r2SCAN-D4//ωB97X-D3(BJ) gives the gas-phase dissociative ionization e⁻ + WOCl4(PMe3) → WCl4(PMe3) + O⁺ + 2 e⁻ (remark: not checked against measurements) a thermochemical threshold energy at 0 K of 19.50 eV.
PBE0-D3(BJ)//ωB97X-D3(BJ) predicts that the gas-phase dissociative ionization e⁻ + (CF3CO)2O → CF3C(O)OCO⁺ (as loosely held pieces) + CF3 + 2 e⁻ (parent molecule: trifluoroacetic anhydride) has a thermochemical threshold energy at 0 K of 11.16 eV.
PBE0-D3(BJ)//ωB97X-D3(BJ) gives gas-phase NO⁺ formation via e⁻ + Fe(CO)₂(NO) → Fe(CO)₂ + NO⁺ + 2e⁻ (remark: not checked against measurements; the double hybrid and the other functionals disagree) a thermochemical threshold energy at 0 K of 11.79 eV.
r2SCAN-D4//ωB97X-D3(BJ) gives the gas-phase dissociative electron attachment e⁻ + GaMe2Cl → GaMe2⁻ + Cl (remark: not checked against measurements) a thermochemical threshold energy at 0 K of 3.80 eV.